Simulation summary

compound	system	method	result
lone O₂ molecule on free-standing 2D h-BN with a tetravacancy of one N and its three neighbours, the pore rim of 6 atoms each carrying one H	at the transition state for permeation	r2SCAN+rVV10	harmonic wavenumber of the guest with the sheet held still (highest mode) 1509 cm-1; harmonic wavenumber of the guest with the sheet held still (2nd highest mode) 281 cm-1; harmonic wavenumber of the guest with the sheet held still (3rd highest mode) 276 cm-1; harmonic wavenumber of the guest with the sheet held still (4th highest mode) 159 cm-1; harmonic wavenumber of the guest with the sheet held still (5th highest mode) 144 cm-1
B/1H-WS₂ (one B atom, pristine free-standing monolayer)	in its as-landed position	r2SCAN+rVV10	harmonic wavenumber of the guest with the sheet held still (highest mode) 755 cm-1; harmonic wavenumber of the guest with the sheet held still (2nd highest mode) 714 cm-1; harmonic wavenumber of the guest with the sheet held still (3rd highest mode) 440 cm-1